Computed values

According to r2SCAN meta-GGA, Re on In's site in zinc-blende InP in F-43m (in its lowest form at each charge) has an isotropic principal value of the elastic dipole (positive if it expands the crystal) (charge 0) of -6.2 eV.